compound, space group, case, theory, defect formation energy (no ionic relaxation) [eV], variation of the total magnetic moment [μ_B]
tungsten sulfide selenide, P-3m1, "V_{S}^{0} center, 2d site at (1/3, 2/3, 0.82), S-rich limit", r²SCAN+rVV10, 3.75, 0.0
InBiS, C2/m, "V_{Bi}^{0} center, Bi-rich conditions", r²SCAN+rVV10, 2.05, 1